Y$_4$Ga$_3$Si (space group No. 25) by r²SCAN → electrons per atom (filled shells, Y 4d) 2.0, band centre from the Fermi level (filled shells, Y 4d) -1.71 eV, electrons per atom (filled shells, Ga 4s) 1.1, band centre from the Fermi level (filled shells, Ga 4s) -6.30 eV, electrons per atom (filled shells, Ga 4p) 2.4, band centre from the Fermi level (filled shells, Ga 4p) -2.00 eV
Ca3MgAl (space group Pm-3m) by r²SCAN → colour CIELAB (L*) 76, colour CIELAB (a*) 6, colour CIELAB (b*) -1, colour CIELAB (C*) 6